Simulation summary

In4PAs3 (No. 115) / r²SCAN-L / volume per atom: 28.0 A^3/atom
Sn3NiBa (No. 107), -2% biaxial strain in the (001) plane / HSE06 / calculated E_gap: 0.00 eV
AgYBaSSe2 (No. 63) / r²SCAN / heat of formation: -1.87 eV/atom
PoTe3Cl4 (No. 8) / r²SCAN+D3(BJ)-ATM / volume per atom: 30.2 A^3/atom
La2RbCsO4 (No. 187) / r²SCAN / lowest zone-center optical phonon frequency (negative if imaginary): 35.26 cm^-1 / mean high-frequency relative permittivity: 3.698 / direction-averaged n(0): 1.923 / refractive index difference ne − no: -0.115
MoAg2 (R-3m) / PET-MAD-S 1.6 (machine-learned potential) / heat of formation: 0.47 eV/atom
Mg2BaO3 (No. 71) / r²SCAN (remark: without LO-TO splitting) / maximum zone-center phonon frequency (no LO-TO splitting): 532 cm^-1
FeBa2O3 (No. 71) / r²SCAN (remark: doubtful; without LO-TO splitting) / maximum zone-center phonon frequency (no LO-TO splitting): 429 cm^-1